Compound, Symmetry, Method, Result
Ba2PtIrN2, Pmmm, r2SCAN, "minimum over directions of the r2SCAN phonon-limited resistivity ρ at room temperature 3.48 μΩ·cm; resistivity ratio of the least conductive to the most conductive direction at the r2SCAN level 11.50; ρ_ph(77 K) from Ziman's formula with r2SCAN 0.73 μΩ·cm; phonon-limited temperature coefficient of resistivity α (r2SCAN, 300 K) 0.451 % per K; Drude mean free time of electrons at room temperature from the r2SCAN functional 42.5 fs; intraband plasma energy at the r2SCAN level 4.70 eV"
Th2BeAl2Si, Imm2, r2SCAN, "minimum over directions of the r2SCAN phonon-limited resistivity ρ at room temperature 19.50 μΩ·cm; resistivity ratio of the least conductive to the most conductive direction at the r2SCAN level 1.25; ρ_ph(77 K) from Ziman's formula with r2SCAN 2.94 μΩ·cm; relative temperature coefficient of the electron-phonon resistivity, d(ln ρ)/dT, at room temperature 0.39 % per K; Drude mean free time of electrons at room temperature from the r2SCAN functional 37.9 fs; intraband plasma energy at the r2SCAN level 2.42 eV"
LaPdSi3, I4mm, r2SCAN, "minimum over directions of the r2SCAN phonon-limited resistivity ρ at room temperature 16.42 μΩ·cm; resistivity ratio of the least conductive to the most conductive direction at the r2SCAN level 3.41; ρ_ph(77 K) from Ziman's formula with r2SCAN 2.91 μΩ·cm; relative temperature coefficient of the electron-phonon resistivity, d(ln ρ)/dT, at room temperature 0.379 % per K; Drude mean free time of electrons at room temperature from the r2SCAN functional 10.0 fs; intraband plasma energy at the r2SCAN level 4.76 eV"
LiMgAgZn, F-43m, r2SCAN, "minimum over directions of the r2SCAN phonon-limited resistivity ρ at room temperature 5.87 μΩ·cm; resistivity ratio of the least conductive to the most conductive direction at the r2SCAN level 1; electron-phonon resistivity at 77 K in the Ziman approximation 0.99 μΩ·cm; phonon-limited temperature coefficient of resistivity α (r2SCAN, 300 K) 0.37 % per K; Drude mean free time of electrons at room temperature from the r2SCAN functional 12.5 fs; intraband plasma energy at the r2SCAN level 8.15 eV"
ZrSiS, P4/nmm, r2SCAN, minimum over directions of the r2SCAN phonon-limited resistivity ρ at room temperature 13.76 μΩ·cm
CeMg2Si2-type BaPd2As2, -, r2SCAN, "minimum over directions of the r2SCAN phonon-limited resistivity ρ at room temperature 22.57 μΩ·cm; resistivity ratio of the least conductive to the most conductive direction at the r2SCAN level 2.19; ρ_ph(77 K) from Ziman's formula with r2SCAN 5.60 μΩ·cm; phonon-limited temperature coefficient of resistivity α (r2SCAN, 300 K) 0.35 % per K; Drude mean free time of electrons at room temperature from the r2SCAN functional 9.9 fs; intraband plasma energy at the r2SCAN level 4.24 eV"
Th3Si5H, P-62m, r2SCAN, "minimum over directions of the r2SCAN phonon-limited resistivity ρ at room temperature 67.56 μΩ·cm; resistivity ratio of the least conductive to the most conductive direction at the r2SCAN level 1.66; ρ_ph(77 K) from Ziman's formula with r2SCAN 13.39 μΩ·cm; relative temperature coefficient of the electron-phonon resistivity, d(ln ρ)/dT, at room temperature 0.38 % per K; Drude mean free time of electrons at room temperature from the r2SCAN functional 6.0 fs; intraband plasma energy at the r2SCAN level 2.97 eV"
YRu2Si2, I4/mmm, r2SCAN, "minimum over directions of the r2SCAN phonon-limited resistivity ρ at room temperature 11.28 μΩ·cm; resistivity ratio of the least conductive to the most conductive direction at the r2SCAN level 1.67; electron-phonon resistivity at 77 K in the Ziman approximation 2.06 μΩ·cm; phonon-limited temperature coefficient of resistivity α (r2SCAN, 300 K) 0.383 % per K; Drude mean free time of electrons at room temperature from the r2SCAN functional 14.5 fs; intraband plasma energy at the r2SCAN level 4.68 eV"